Simulation summary

| Crystal | Space group | System | Theory | Remark | Result |
|---|---|---|---|---|---|
| rutile SnO2 | P42/mnm | N on O's site next to Sb on Sn's site, charge 0, atom: Sb with 1 N at 1.96 Å and 5 O at 2.03 Å, part of the defect | r2SCAN ΔSCF | such values missed their lab check, which had only other elements | ΔEB(Sb 3d) relative to Sb_Sn (q = +1) -0.86 eV; initial-state Sb 3d binding-energy shift with respect to the Sb_Sn defect with charge +1 -0.80 eV; final-state contribution to the Sb 3d core-level shift relative to Sb on the Sn site in charge state +1 -0.06 eV |
| Al2O3 on Ga-terminated GaSb(001) | - | Sb atom (bonded to 4 Ga at 2.65 to 2.70 Å; 2.0 Å into the GaSb from the interface) in a stack | r2SCAN ΔSCF on HSE06 geometries | atoms' shifts narrowly missed their lab check; one small model of the interface | Sb 3d CLS vs. mean BE inside GaSb 0.15 eV |
| diamond cubic Si | Fd-3m | Sb on Si's site next to interstitial F, charge 0, atom: Sb with 4 Si at 2.56 to 2.71 Å, part of the defect | PBEsol ΔSCF on r2SCAN geometries | such values missed their lab check, which had only other elements; one k-point can split like atoms by about 0.3 eV | ΔEB(Sb 3d) relative to Sb_Si (q = +1) -0.63 eV |